1. SrCaRu<sub>2</sub>P<sub>2</sub> (strontium calcium ruthenium phosphide) (Imma, orthorhombic): r2SCAN+SOC (remark: doubtful: it includes the strain energy of another functional's geometry) E<sub>mix</sub> (ref. SrRuP and CaRuP, both P4/nmm) -0.101 meV atom⁻¹